Calculations on NbWMo4 (space group P3m1) with r2SCAN yield a density of states within about 0.2 eV of the Fermi energy of 0.457 states/eV per atom, a directionally averaged bare plasma frequency of 7.675 eV, an ω_p (basal plane) of 7.663 eV, an unscreened plasma frequency along c of 7.697 eV, a ρ × λ (directional average) of 7.649 10⁻¹⁶ Ω m² and a basal-plane resistivity scaling figure of merit (ρ_0λ) of 7.779 10⁻¹⁶ Ω m². With r²SCAN+SOC, we obtain for ZrCu5P (space group P4/mmm) (on the lattice of ZrIr5P) a density of states within about 0.2 eV of the Fermi energy of 0.668 states/eV per atom.